Calculated properties

Task: estimate the HISS+SOC result for ordered In$_{0.5}$Al$_{0.5}$P (space group I$\bar{4}$2d, #122) (-3% isotropic strain within the (001) plane) (remark: without LO-TO splitting).
Answer: highest optical phonon frequency at Γ 475 cm-1

Task: estimate the DFT-r2SCAN result for GaAl$_{2}$As$_{2}$P (space group I$\bar{4}$m2, #119).
Answer: atomic volume 22.0 Å3/atom